{"formula": "rhombohedral copper aluminium ditelluride", "sg": "R-3m, no. 166", "case": "point defect Hᵢ[0], 28 atoms per supercell, pure elements as reference", "xc": "PET-OMat-S (machine-learned potential)", "defect formation energy [eV]": 0.8}
{"formula": "Bi3SbTe6", "sg": "P1", "case": "neutral Bi vacancy (site 3 of 3), 30-atom cell, from the pure elements", "xc": "r2SCAN+D3(BJ)", "defect formation energy [eV]": 2.3}